When the V_Sn^{0} defect in La3Y2Sn3 in No. 193 (32-atom host supercell, chemical potentials taken from the elemental phases) is calculated with HSE06 hybrid DFT (remark: doubtful: it includes the strain energy of another functional's geometry), the formation energy is 3.5 eV. When the S_Sn^{0} defect (next to 3 S and 3 Se) in SnGeSSe3 in No. 156 (36-atom host supercell, chemical potentials taken from the elemental phases) is calculated with r2SCAN+rVV10 (remark: doubtful: it includes the strain energy of another functional's geometry), the formation energy is 2.6 eV. We ran DFT (PBEsol) on the H_i^{0} defect in antifluorite Li2S in No. 225 (in the sulfur-rich limit, using a cell of 48 atoms) and found that its formation energy is 1.9 eV. When the V_Ti^{0} defect in ZrTiCu2Si4 in No. 99 (32-atom host supercell, chemical potentials taken from the elemental phases) is calculated with r2SCAN+SOC (remark: doubtful: it includes the strain energy of another functional's geometry), the formation energy is 3.8 eV. When the Al_i^{0} defect in Ga3Al3PAs5 in No. 1 (24-atom host supercell, chemical potentials taken from the elemental phases) is calculated with HSE06 hybrid DFT (remark: doubtful: it includes the strain energy of another functional's geometry), the formation energy is 3.2 eV. When the O_i^{0} defect in TiIrP in No. 62 (24-atom host supercell, chemical potentials taken from the elemental phases) is calculated with HSE06 hybrid DFT (remark: doubtful: it includes the strain energy of another functional's geometry), the formation energy is -0.4 eV. When the V_P^{0} defect (site 2 of 4) in Ga3Al3P4As2 in No. 8 (36-atom host supercell, chemical potentials taken from the elemental phases) is calculated with PET-OMat-S (machine-learned potential), the formation energy is 3.7 eV. When the V_O^{0} defect (site 4 of 4) in MgCd3Zn2O6 in No. 146 (24-atom host supercell, chemical potentials taken from the elemental phases) is calculated with DFT (PBEsol), the formation energy is 2.5 eV. When a neutral Ga-on-In antisite (site 4 of 7) in In7GaP7Sb in Cm (32-atom cell, from the pure elements) is calculated with HSE06 hybrid DFT (remark: doubtful: it includes the strain energy of another functional's geometry), the formation energy is -0.4 eV. When the La_In^{0} defect in La2Zn2In in No. 127 (30-atom host supercell, chemical potentials taken from the elemental phases) is calculated with PET-OMat-S (machine-learned potential), the formation energy is 1.2 eV. We ran AM05 on a neutral Cu vacancy in PdCuIn4 in I422 (24-atom cell, from the pure elements) (remark: doubtful: it includes the strain energy of another functional's geometry) and found that its formation energy is 0.6 eV. When the V_Si^{0} defect (site 2 of 2) in TiMoSi2C4 in No. 156 (32-atom host supercell, chemical potentials taken from the elemental phases) is calculated with r2SCAN+D3(BJ)-ATM, the formation energy is 4.1 eV.